First-principles data

Crystal & Space group & Case & Theory & Work function φ [eV] \\
\hline
(110)-oriented Zr$_4$NbPd$_3$ surface & P4/mmm & 12.0 Å thin film & DFT-PBEsol & 3.9 \\